compound & space group & system & theory & D(E) averaged from about 0.4 eV below to about 0.4 eV above EF [states/eV per atom] & E_strained − E_unstrained [meV atom⁻¹] & σ (uniaxial, tension positive) [GPa] \\
\hline
SnGeSi4 & P3m1, No. 156 & -1.6% uniaxial strain along [0001] & PBEsol & 0.094 & 2.670 & -2.376 \\